Computed values

Na₄MnNp₃N₈ [#2] by r2SCAN shifted to the HSE06 gap => photon energy hν at the 10 per micron onset of direct absorption 1.56 eV, ideal solar cell efficiency for a 0.5 μm thick absorber with direct absorption only 31.3 %